Simulation summary

## Zn2SiSe4 [I-4]
r2SCAN+rVV10 results
bulk modulus: 50 GPa

## Na2AgPS4 [P21]
r²SCAN results
bulk modulus: 33 GPa

## cubic perovskite F3NiRb
r2SCAN+U results
bulk modulus: 85 GPa

## Ba3GaN3 [P63/m]
r²SCAN results
bulk modulus: 45 GPa

## LiNd2O3 [Immm]
r²SCAN results
bulk modulus: 144 GPa

## Be6Cu5Li2 [R-3m]
r²SCAN results
bulk modulus: 108 GPa

## Al3Sc4Tc3Zr2 [P-3m1]
r²SCAN results
bulk modulus: 126 GPa

## AsCdSb3Zn [P41]
r²SCAN results
bulk modulus: 44 GPa

## RuIr4Te6Se4 [C2/m]
r2SCAN+rVV10 results
bulk modulus: 107 GPa

## Po2Te [P-3m1]
r²SCAN results
bulk modulus: 19 GPa

## BMoO3 [P63/m]
r2SCAN+U results
bulk modulus: 65 GPa

## Cu2HgTiSe4 [P-42m]
r²SCAN results
bulk modulus: 32 GPa

## LaBO3 [Pnma]
r²SCAN results
bulk modulus: 113 GPa

## HfRu2Si [Fm-3m]
r2SCAN+rVV10 results
bulk modulus: 253 GPa

## AlGaMgO4 [P4122]
r²SCAN results
bulk modulus: 206 GPa

## Al2CGa [P-3m1]
r²SCAN results
bulk modulus: 103 GPa